First-principles data

* Mo(NO)/Mo(110) adsorption system: RPBE//rev-vdW-DF2 (remark: the same calculation in rev-vdW-DF2 missed its lab check; a ligand is bound by another atom than usual; some starts fell apart, so it may be short-lived) E_f (vs. Mo(s), NH3(g), H2O(g), H2(g)) 2.15 eV
* amorphous HfO2 with 6.7 OH per nm², intact adsorbed SiMe3(OEt), coverage 0.84 per nm²: r²SCAN on r²SCAN+rVV10 geometries (remark: one small patch, and a learned potential made the glass) change in vacuum level on adsorption (after minus before) -0.38 eV